Within HSE12s, a 2D slab of SbSe2 in C2/m (thickness of 2 layers) (remark: doubtful) is found to have a VBM depth below vacuum of 5.3 eV.

Within PBEsol+D3(BJ), a sheet of Sn2Se3 in R-3m (1 layer) is found to have a cleaving energy of 0.7 J/m^2.

Within DFT-r2SCAN, a sheet of NbOBr2 in P-1 (1 layer) is found to have a VBM depth below vacuum of 6.0 eV.

A neutral Co vacancy in TiFeCoGa in F-43m (32-atom cell) was studied in MS-PBEl, where its density of states within about 0.4 eV of the Fermi energy equals 0.341 states/eV per atom.